formula	space group	functional	cell volume per atom [Å³ per atom]
CuFeBr4	P-42c	r²SCAN+U+rVV10	28